First-principles data

According to PBE0, Cs2AgBiCl6 double perovskite (Fm-3m) has a formation energy of -1.5 eV/atom.